1. FeNiAl₁₂ (space group Amm2): r²SCAN spin polarisation at Fermi level 2 %
2. In₄SbS₈ (space group Cm): r2SCAN+rVV10 spin polarisation at Fermi level 90 %
3. Pb₂EuS₃ (space group P3̄m1): r2SCAN+rVV10 spin polarisation at Fermi level 99 %
4. ScCo₅ (space group P6/mmm): r²SCAN spin polarisation at Fermi level -57 %
5. FeNiRh₄In₂ (space group P4/mmm): r²SCAN spin polarisation at Fermi level -37 %
6. Ba6AsN (space group C2/m): r2SCAN+rVV10 spin polarisation at Fermi level -76 %
7. RbCoUS₃ (space group Cmcm): r²SCAN spin polarisation at Fermi level -100 %
8. SrLa2Rh (space group P63/mmc): r²SCAN spin polarisation at Fermi level 16 %